Calculated properties

1. hexagonal Ba3Ti3O12B2 (10-10) surface in No. 189: DFT-r2SCAN E_surf 1.00 J/m^2